At the r²SCAN+rVV10 with HSE06 band edges level, 1L-HfS₃/1L-SnS₂ shows a CBM of the top layer relative to the bottom layer of 0.272 eV.

At the r²SCAN+rVV10 level, an Ir (111) coating on Si₃N₄ (0001) (β-silicon nitride structure) (remark: this method failed its lab check) shows a separation work of 1.99 J/m2, an effective work of adhesion min(W_sep, 2γ_metal) of 1.99 J/m2 and a contact angle of 108 deg.

According to HSE06 + SOC, CdSe0.375Te0.625/CdTe on CdTe(001) has a CBM of the second layer relative to the first layer of 0.315 eV, a VBM of the first layer relative to the second layer of -0.109 eV, a calculated energy gap of the first layer of 1.061 eV and a calculated energy gap of the second layer of 1.266 eV.

At the r²SCAN+rVV10 with HSE06 band edges level, a CuInSe₂ (101) (I-42d)/ZnSnP₂ (101) (I-42d) heterostructure, coincidence cell 2 (remark: this method missed its lab check) shows a VBM of the film relative to the substrate of -0.34 eV and a CBM of the film relative to the substrate of -1.31 eV.